[B2GP-PLYP-D3(BJ)//ωB97X-D3(BJ)] ionizing electron–Ni(CO)₃(PH₃) collision producing Ni(CO)₂(PH₃) + CO⁺ + 2e in the gas phase (remark: not checked against measurements): reaction threshold energy from thermochemistry at 0 K = 15.76 eV
[LAK on r2SCAN geometries] amorphous In-Ga-Zn-O (In:Ga:Zn = 1:1:4), Zn atom (bonded to 3 O and 2 H; to 4 O without the defect; 1.76 Å from the defect) at an O vacancy holding two H (charge 0; as two H on metals; the missing O was bonded to 4 Zn; nearest metals Zn at 1.9 Å, Zn at 2.0 Å, Zn at 2.1 Å, Zn at 2.1 Å and Zn at 3.7 Å) (remark: such values missed their lab check; a learned potential made the glass; includes a lasting rearrangement of the glass): ⁶⁷Zn quadrupole coupling C_Q (eQV_zz/h) = 10.9 MHz
[r²SCAN] alpha-Al₂O₃, gallium–vacancy defect pair (Ga_Al–V_Al), in the lowest form on its migration path (remark: a rival form or path lies close; not checked against measurements): algebraically smallest eigenvalue of P_ij, the elastic dipole tensor, in the -3 charge state with E_F at the valence-band edge (positive if the crystal expands) = 0.3 eV, middle eigenvalue of the elastic dipole tensor, charge state -3, E_F at the valence band maximum (positive for lattice expansion) = 22.1 eV, highest elastic dipole principal value for the defect with charge -3, Fermi level at the top of the valence band (expansion positive) = 22.1 eV
[PBE0-D3(BJ)//ωB97X-D3(BJ)] gas-phase oxidative addition Ir(MeCp) + CH3CH2I → Ir(C2H5)(MeCp)I (remark: the same calculation in ωB97M-V missed its lab check on transition metals' reaction enthalpies; strong spin-orbit coupling is left out): heat of reaction ΔH at 298 K = -387.9 kJ mol⁻¹
[ωB97X-D3(BJ)] gaseous GeMe2I2⁻, doublet, anion of: diiododimethylgermane: central atom–ligand distance d(Ge–C) = 1.979 Å, central atom–ligand distance d(Ge–I) = 2.765 Å, C–Ge–C valence angle = 105 °, ∠C–Ge–I = 98 °, I–Ge–I valence angle = 153 °
[RPBE on r2SCAN geometries] C1 Si1 [No. 186], C primary knock-on atom (PKA), 4H polytype, on one of the polytype's inequivalent sites, bonded to 4 Si, 192-atom cell at 0 K, kicked along [0.59 -1 0.41 -0.04], 34° from pointing at a bonded neighbour, on a line that passes 0.4 Å from the C atom 3.0 Å ahead, one trajectory after a recoil of 29.7 eV (remark: not checked against measurements): total formation energy of the relaxed residual defects = 11.08 eV
[r2SCAN+rVV10] free-standing (110) slab of cubic (Fm-3m) HfO₂ with 3 cation layers, bare, held to its symmetry (remark: not checked against measurements; keeps its phase only while its symmetry is held): mean bond length in cation plane 1 from each surface, averaged over both sides = 2.119 Å, mean bond length in cation plane 2 from each surface, averaged over both sides = 2.193 Å
[r2SCAN+rVV10] t-phase HfO₂ (P42/nmc) with 12.5% Tm (cation-site basis) and 3.12% compensating O vacancies (O-site basis), stress-free, one quasi-random Hf28Tm4O62 cell (remark: not checked against measurements; the tetragonal cell is distorted, and is tetragonal only on average; the atoms moved further after the cell was relaxed, which leaves some stress; nearer to cubic than to tetragonal): smallest of the three pseudocubic lattice parameters = 5.096 Å, middle pseudocubic lattice parameter = 5.104 Å, longest cell edge in the pseudocubic setting = 5.115 Å
[r²SCAN] TiSi₂ (Strukturbericht C54), (011) twin boundary, C on Si site, one solute atom per 1.13 nm², with a the shortest axis and c the longest (remark: not checked against measurements): solute segregation energy to the energetically preferred site from a substitutional site in bulk TiSi₂ (negative if bound) = -0.54 eV
[ωB97M-V//ωB97X-D3(BJ)] the gas-phase dissociative electron attachment e⁻ + TeMe(SiH3) → TeMe⁻ + SiH3 (remark: not checked against measurements): reaction threshold energy from thermochemistry at 0 K = 0.97 eV
[HSE06 ΔSCF on r2SCAN geometries] wurtzite GaN [P63mc], Sb on Ga's site, charge +2, atom: N with 1 Sb at 1.99 Å and 3 Ga at 2.01 to 2.02 Å, 2.0 Å from the defect (remark: such values missed their lab check): change in nitrogen 1s binding energy from its perfect-crystal value = 1.70 eV
[r2SCAN+rVV10] surface obtained by adsorbing 12.0 HF per nm² on bare a-InGaZnO₄, 1.16 nm² cell (remark: a rebuilt layer, which a real surface needn't reach; from a provisional projection; one patch of a glass that a learned potential made): initial-state average ICOHP of the back bonds to O left unbroken, for surface In that gains 3 added F neighbours = -4.45 eV, mean ICOHP of remaining indium–oxygen back bonds after the modification at surface In attached to 3 added F = -3.87 eV
[r2SCAN on r2SCAN+rVV10 geometries] hydroxylated bixbyite In₂O₃(111) substrate with 3.4 × 10¹⁴ bridging OH groups/cm², C atom (in C6H18HfN3; bonded to 3 H and N; one of 6 alike) of the adsorbed product of the step O-H* + Hf(NMe2)4 → O-Hf(NMe2)3* + HNMe2, coverage 0.56 per nm² (remark: the product may have lower forms): Q_Bader of C (ground state) = 0.34 e, final-state Bader charge of C, including the core-hole charge = -0.76 e, increase in the adsorbate's Bader electron population with the core hole (an overestimate of the charge transfer) = 0.12, initial-state ΔBE(C 1s) range across like atoms (max − min) = 0.28 eV
[r2SCAN+rVV10] hydrogen-passivated Si(100)-2×1 surface with one hydrogen atom on each dimer atom, etch step (*Si)2(*SiH)SiH + HCl(g) → (*Si)(*SiH)SiHCl + *SiH (HCl breaking the Si-Si back bond; biaxially strained by +2%), 1.23 nm² cell: ZPE correction to the activation energy from the adsorbed state = -0.05 eV, change in zero-point energy from the separated reactants to the transition state = -0.02 eV, ZPE correction to the reactant adsorption energy = 0.03 eV, ZPE correction to the reaction energy (separated reactants → product) = 0.07 eV
[CCSD(T)//PBE0-D3(BJ)] gas-phase reaction Al(N(CH3)2)Cl2 → Al(N(CH3)2)Cl + Cl (remark: not checked against measurements): ΔH_rxn at 298 K = 492.0 kJ mol⁻¹
[ωB97X-D3(BJ)] gaseous ZrF(NMe2)2⁻, singlet, anion of: bis(dimethylamido)fluorozirconium: Hirshfeld charge on Zr = 0.07 e, Hirshfeld charge on F = -0.35 e, Hirshfeld charge on each NMe2 ligand = -0.36 e
[r2SCAN+rVV10//rev-vdW-DF2] Mo(CO)5 adsorbed on Mo(110) (remark: the same calculation in rev-vdW-DF2 missed its lab check): formation energy w.r.t. Mo(s) + CH₄(g) + H₂O(g) + H₂(g) = 5.64 eV
[a collision-limit estimate on CCSD(T)//PBE0-D3(BJ)] gas-phase reaction Si(NMe2) → Si + NMe2 (remark: not checked against measurements): log10 of the upper limit to the high-pressure-limit rate constant (s⁻¹) at 200 °C = -24.7, log10 of the upper limit to the high-pressure-limit rate constant (s⁻¹) at 300 °C = -17.4, log10 of the upper limit to the high-pressure-limit rate constant (s⁻¹) at 400 °C = -12.2
[r2SCAN with HSE06 band edges] ferroelectric LiTaO₃ [No. 161], gadolinium replacing lithium, with the pure elements as reservoirs (remark: the guest's 4f shell is frozen; not checked against measurements): defect formation enthalpy with the Fermi energy at midgap = -3.92 eV, stable charge state q at midgap E_F = 2 e
[PBE0-D3(BJ)] gaseous Sc(NH2)3: Sc-N bond distance, center to ligand = 1.994 Å, q(Sc) of the central atom, IAO = 1.40 e, Bader charge of the central Sc atom = 2.03 e
[CCSD(T)//ωB97X-D3(BJ)] S⁻ + CrS⁺ ion-pair channel of gas-phase CrS₂ under electron impact (remark: not checked against measurements; some of this molecule's thresholds have a large triples correction): reaction threshold energy from thermochemistry at 0 K = 8.94 eV
[r2SCAN on r2SCAN+rVV10 geometries] amorphous La₂O₃ network, one H2O molecule, at one cell's lowest site, centred 2.64 Å from the nearest atom of the undisturbed glass, closest contact H to O 1.54 Å (remark: not checked against measurements; a learned potential made the glass; for the intact gas, which may also react with the glass; a structure isn't fully relaxed): solution energy (relative to the free gas, negative if bound) = -1.26 eV
[binary-encounter-Bethe (BEB) theory on Hartree-Fock orbitals with an ωB97M-V threshold] gaseous TaMeCl4, name: tetrachloro(methyl)tantalum (remark: not checked against measurements; Hartree-Fock's electronic state may differ from DFT's): 100 eV total electron ionisation (EI) cross-section = 17.8 Å², 200 eV total electron ionisation (EI) cross-section = 14.0 Å², 500 eV total electron ionisation (EI) cross-section = 8.11 Å², 1000 eV total electron ionisation (EI) cross-section = 4.89 Å²
[scalar-relativistic Hartree-Fock] an isolated pair of neutral He and La atoms, lowest electronic state found, head-on collision, by centre-of-mass energy (remark: not checked against measurements): minimum internuclear distance at a collision energy of 1000 eV = 0.2958 Å, minimum internuclear distance at a collision energy of 3000 eV = 0.1728 Å